Simulation summary

We ran DD-RSH-CAM on AuAlSeS (P-1) and found that its calculated band gap is 1.77 eV.
We ran HSE on In4NAs3 (R3m) (-2.4% biaxial strain in the (0001) plane, other dimensions held) and found that its calculated band gap is 0.00 eV.